- InGaZnO4 in a low-density amorphous state at 4.75 g/cm³, O atom (of those within 4 Å) whose 1s level changes most at an O vacancy (charge 0): LAK ΔSCF on r²SCAN geometries (remark: not checked against measurements; a learned potential made the glass; some sites aren't minima in HSE06; some sites include a lasting rearrangement of the glass) core-level O 1s binding-energy shift (relative to its element's mean in the defect-free film, mean over the 6 sites where it's bonded to 1 In, 1 Ga and 1 Zn) -0.32 eV